Computed values

Q: What does WC give for the (110) surface of PdSn$_{4}$ (Ccce) (slab thickness = 5.6 Å) (remark: doubtful: it includes the strain energy of another functional's geometry)?
A: The surface formation energy is 0.7 J m-2.

Q: What does PBEsol give for the (11$\bar{2}$0) surface of TiIn (P$\bar{6}$m2) (slab thickness = 9.3 Å) (remark: doubtful: it includes the strain energy of another functional's geometry)?
A: The surface formation energy is 1.2 J m-2.

Q: What does PBE give for the (010) surface of InS (Pnnm) (16.0 Å film)?
A: The surface formation energy is 0.8 J m-2.

Task: estimate the MACE-MPA-0 (machine-learned potential) result for the (110) surface of LiAsSe$_{2}$ (C2/m) (slab thickness = 10.8 Å).
Answer: surface formation energy 0.1 J m-2